Calculated properties

Q: What does G0W0@r2SCAN give for monoclinic calcium peroxide in C2/c, No. 15 (gap: G0W0)?
A: The calculated smallest direct gap from G₀W₀, neglecting the electron–hole interaction is 7.09 eV.